At the r2SCAN+U level, the V(Mo)^{×} defect in rhombohedral MoAl3O6 [R3] (Mo-rich) shows a ΔEf of 3.56 eV. According to r2SCAN+rVV10, a neutral S vacancy in Sr2Mg2As2S [R-3m] (S-rich) has a ΔEf of 5.36 eV. According to DFT (r2SCAN), a neutral O vacancy in PbTa2O7 [C2/c] (O-rich) has a ΔEf of 1.89 eV. According to DFT (r2SCAN), the V(Mn)^{×} defect in tetragonal Al5Co4Mn [P4/m] (Mn-rich) has a ΔEf of 0.99 eV. According to DFT (r2SCAN), the V(O)^{×} defect in cubic Li3B3Te2O12 [Ia-3d] (O-rich) has a ΔEf of 2.18 eV. According to DFT (r2SCAN), the V(O)^{×} defect in orthorhombic IrLaO3 [Pnma] (O-rich) has a ΔEf of 3.67 eV. According to DFT (r2SCAN), a neutral O vacancy in ZnTa2O6 [Pbcn] (O-rich) has a ΔEf of 5.36 eV. At the r2SCAN+rVV10 level, the V(Hg)^{×} defect in rhombohedral HgMgTe2 [R3m] (Hg-rich) shows a ΔEf of 1.83 eV.